DFT results

HSE run on monoclinic HfO2 (P21/c), Br on O's site, site 4e at 0.43 0.17 0.66 finished: FWHM at 300 K of the luminescence from hole capture by a centre of charge 0 = 0.59 eV
PBE0 run on Ga1 In1 O4 Zn1 (P2/m), N on the O site, an ordered alloy (remark: N_O(+5) may not be converged; N_O(+4) may not be converged) finished: (+4/+5) defect level above the top of the valence band = 0.57 eV
r²SCAN run on alpha-SnO (P4/nmm), In on Sn's site next to K on Sn's site finished: pairing energy (In_Sn (q = -1) + K_Sn (q = -1) -> (In_Sn-K_Sn) (q = -2), energy released on pairing) = -0.13 eV
r²SCAN with HSE06 band edges run on La2W2O9 (P-1), V on W's site, site 2i at 0.34 0.35 0.8 finished: (-1/+1) defect level above the top of the valence band = 1.50 eV, (-1/+1) defect level below the bottom of the conduction band = 2.99 eV, (-2/-1) defect level above the top of the valence band = 3.60 eV, (-2/-1) defect level below the bottom of the conduction band = 0.89 eV
r²SCAN run on Mg2 O7 V2 (P-1) finished: E_hull = 9 meV per atom, cohesive energy per atom = 5.74 eV/atom, theoretical density = 3.28 g/cm3; vs measured: density = 3.1 g/cm³ (triclinic, observed density)
r²SCAN with HSE06 band edges run on Ba1 La2 O7 Sc2 (P4_2/mnm), K on the Ba site (remark: further charges may be stable) finished: luminescence band width at 300 K for capture of an electron by the defect with charge 0 = 0.66 eV
r²SCAN run on C1 Mn3 Zn1 (Pm-3m), (110)-oriented surface, terminated by a half layer of Mn, with MnZnC beneath finished: tensile surface stress τ averaged over in-plane directions = 1.3 N/m
r²SCAN+U run on Cr1 Li1 O7 P2 (P2_1), (001)-oriented surface, O-terminated, with PO and O beneath finished: displacement of surface oxygen atoms away from the middle of the slab = -0.02 angstrom
r²SCAN+U+rVV10 run on Bi2CoO3(SO4) (Pbcm), (010) surface, ending in half a plane of O over Co finished: atom-projected moment m of the Co atoms closest to the surface = 2.41 μB
HSE run on ordered W0.5Mo0.5Se2 (P-3m1), (0001)-oriented surface, Se-terminated, with Mo, Se, Se and W beneath, from the bulk band edges finished: IP = 5.27 eV
r²SCAN+rVV10 with HSE06 band edges run on Mg2Cd3Se5 (I-4m2), Li on Mg's site, in the growth that favours it most (remark: further charges may be stable) finished: defect formation energy E^f for a mid-gap Fermi level = 0.36 eV
r²SCAN run on Ag1 Ba4 Zn3 (Pmm2), (001)-oriented surface, Ba-terminated, with Zn, Zn, Ba, Ba and Zn beneath finished: work function = 1.97 eV